## rock-salt GdN
DFT-r2SCAN results
DOS at EF: 0.029 per eV per atom

## Cu4MgLa in F-43m, No. 216
DFT-r2SCAN results
DOS at EF: 0.49 per eV per atom

## La6Pt2Se3S in C2/m
r2SCAN+rVV10 results
DOS at EF: 0.69 per eV per atom

## FeScP in P2_1/m, No. 11
DFT-r2SCAN results
DOS at EF: 0.31 per eV per atom

## Li3Nb6O11 in P-3m1
DFT-r2SCAN results
DOS at EF: 0.037 per eV per atom

## Pd12Cu6In in R-3
DFT-r2SCAN results
DOS at EF: 0.63 per eV per atom

## CuPd3Sr2 in R-3m, No. 166
DFT-r2SCAN results
DOS at EF: 0.38 per eV per atom

## Sc4P3 in I-43d, No. 220
DFT-r2SCAN results
DOS at EF: 0.92 per eV per atom

## Zn2Ni3Ba in P6/mmm, No. 191
DFT-r2SCAN results
DOS at EF: 0.38 per eV per atom

## IrInCaO6 in P-31c, No. 163
DFT-r2SCAN results
DOS at EF: 0.37 per eV per atom

## In3ZnPt2La3 in P-62m, No. 189
DFT-r2SCAN results
DOS at EF: 0.38 per eV per atom

## BiIn3Pd4Ba2 in P-4m2, No. 115
DFT-r2SCAN results
DOS at EF: 0.42 per eV per atom